First-principles data

| formula | space group | case | theory | result |
|---|---|---|---|---|
| MnIrO4 | I41md, No. 109 | start: HSE06 | DFT (HSE06) | energy gap Eg of the HSE06 starting point for one-shot GW 1.28 eV |
| La2Co2Cl | P-6m2 | - | DFT-r2SCAN | shear modulus G 20 GPa; E 54 GPa |
| Ba4SnO6 | R-3c, No. 167 | - | DFT-r2SCAN | shear modulus G 39 GPa; E 101 GPa |
| BeAu2GeSe4 | I-4 | - | DFT-r2SCAN | V/N 22.7 Å³ per atom |